Computed values

Task: estimate the EAM (force field) result for A15 Mo3Pt [Pm-3n] (-1.6% uniaxial strain along [111]).
Answer: E_strained − E_unstrained 3.059 meV/atom and uniaxial stress (+ tensile, − compressive) -3.771 GPa

Task: estimate the MACE-MPA-0 (machine-learned potential) result for löllingite-type ruthenium diarsenide (biaxial ε_∥ = +0.8%, (001) plane).
Answer: E_strained − E_unstrained 2.765 meV/atom and average in-plane stress (tensile positive) 3.160 GPa

Q: What does PBEsol give for Ti2N2O [Cmc2_1] (+1.5% uniaxial deformation along [100])?
A: The E_strained − E_unstrained is 1.203 meV/atom and the uniaxial stress (+ tensile, − compressive) is 1.647 GPa.

Q: What does MACE-MPA-0 (machine-learned potential) give for a sheet of GeSSe (-3% biaxial strain in its plane)?
A: The E_strained − E_unstrained is 22.39 meV/atom and the mean in-plane stress (σ_xx + σ_yy)/2 (negative in compression) is -3.678 N/m.

Task: estimate the rSCAN result for ordered In0.5Al0.5Bi [P-4m2] (biaxial ε_∥ = +2.4%, (001) plane).
Answer: E_strained − E_unstrained 6.692 meV/atom and average in-plane stress (tensile positive) 1.247 GPa

Q: What does LAK give for ordered Cd0.25Zn0.75O [P3m1] (biaxial ε_∥ = +0.75%, (0001) plane) (remark: doubtful: it includes the strain energy of another functional's geometry)?
A: The E_strained − E_unstrained is -3.319 meV/atom.

Task: estimate the PET-OMAD-S (machine-learned potential) result for ordered Mg0.5Zn0.5O [P3m1] (biaxial ε_∥ = +3%, (0001) plane).
Answer: E_strained − E_unstrained 10.72 meV/atom and average in-plane stress (tensile positive) 4.195 GPa

Q: What does PET-OMat-S+D3(BJ) (machine-learned potential) give for HfZrO4 [Pmmn] (-1% uniaxial strain along [100])?
A: The E_strained − E_unstrained is 0.810 meV/atom and the uniaxial stress (+ tensile, − compressive) is -2.375 GPa.

Task: estimate the PW91 result for CuPt-ordered Ga0.5Al0.5As [R3m] ((0001)-plane biaxial strain: +2%, cell clamped out of plane).
Answer: E_strained − E_unstrained 9.288 meV/atom and average in-plane stress (tensile positive) 3.007 GPa

Task: estimate the PET-OMat-S (machine-learned potential) result for TaNbN2 [P-6] (-2.4% biaxial strain in the (0001) plane, other dimensions held).
Answer: E_strained − E_unstrained 31.26 meV/atom and average in-plane stress (tensile positive) -18.71 GPa

Q: What does PBE give for SnGe2Se3 [C2/m] (+2.25% biaxial strain in the (010) plane)?
A: The E_strained − E_unstrained is 6.718 meV/atom and the average in-plane stress (tensile positive) is 1.755 GPa.

Task: estimate the r²SCAN result for In4Al2B2Sb3As5 [Amm2] (applied [100]–[010] shear of +1.12%).
Answer: E_strained − E_unstrained 0.238 meV/atom and shear component of the stress tensor 0.266 GPa

Task: estimate the revPBE+D3(BJ) result for silicon(IV) sulfide [P2_1/c] (biaxial ε_∥ = +1%, (100) plane).
Answer: E_strained − E_unstrained 1.180 meV/atom and average in-plane stress (tensile positive) 0.871 GPa

Q: What does PET-OMAD-S (machine-learned potential) give for Hf5Zr2C7 [C2/m] ((100)-plane biaxial strain: -3%, cell clamped out of plane)?
A: The E_strained − E_unstrained is 39.57 meV/atom and the average in-plane stress (tensile positive) is -18.52 GPa.

Q: What does PET-OMAD-S (machine-learned potential) give for a sheet of MoReSe4 (-0.5% biaxial strain in its plane)?
A: The E_strained − E_unstrained is 0.645 meV/atom and the mean in-plane stress (σ_xx + σ_yy)/2 (negative in compression) is -0.678 N/m.

Q: What does PBEsol give for bct elemental tin [I4/mmm] (-2.4% uniaxial deformation along [100]) (remark: doubtful)?
A: The E_strained − E_unstrained is 1.642 meV/atom.

Q: What does rigid-ion Morse (force field) give for rutile TiO2 [P42/mnm] (-1% uniaxial strain along [100])?
A: The E_strained − E_unstrained is 0.852 meV/atom and the uniaxial stress (+ tensile, − compressive) is -2.600 GPa.

Task: estimate the PBEsol result for ordered InGa0.5Al0.5O3 [P-6m2] (+1.5% uniaxial deformation along [0001]).
Answer: E_strained − E_unstrained 1.545 meV/atom and uniaxial stress (+ tensile, − compressive) 3.182 GPa

Q: What does MACE-MPA-0+D3(BJ) (machine-learned potential) give for Cs2PbSnBr6 [Fm-3m] (+1.6% uniaxial deformation along [001])?
A: The E_strained − E_unstrained is 1.391 meV/atom and the uniaxial stress (+ tensile, − compressive) is 0.672 GPa.

Q: What does PET-OMat-S (machine-learned potential) give for PdCrO2 [C2/m] (biaxial ε_∥ = +3%, (001) plane) (remark: doubtful)?
A: The E_strained − E_unstrained is 16.43 meV/atom and the average in-plane stress (tensile positive) is 7.109 GPa.

Q: What does PBEsol give for ordered PbHf0.5Zr0.5O3 [P4mm] (biaxial ε_∥ = +0.8%, (110) plane)?
A: The E_strained − E_unstrained is 1.334 meV/atom and the average in-plane stress (tensile positive) is 2.120 GPa.

Q: What does MACE-MPA-0 (machine-learned potential) give for Cr3FeSi4 [R3] (biaxial ε_∥ = +2.4%, (0001) plane)?
A: The E_strained − E_unstrained is 15.13 meV/atom and the average in-plane stress (tensile positive) is 8.024 GPa.

Task: estimate the PBEsol result for SiGe [R-3m] (+1% uniaxial strain along [11-20]).
Answer: E_strained − E_unstrained 0.920 meV/atom and uniaxial stress (+ tensile, − compressive) 1.390 GPa

Q: What does Stillinger-Weber (force field) give for Hg2SSe [P3m1] (+1.2% biaxial strain in the (0001) plane)?
A: The E_strained − E_unstrained is 2.397 meV/atom and the average in-plane stress (tensile positive) is 1.174 GPa.